WC-type NbN ((11-20) biaxial strain, ε = +1.5%) was studied in PBE, where its lowest Γ-point phonon frequency excluding acoustic modes (imaginary reported as negative) equals 482.8 cm⁻¹.

Within r²SCAN, Ta3NbN4O4 (Cm) (+1% biaxial strain in the (001) plane) is found to have a calculated bandgap of 2.4 eV.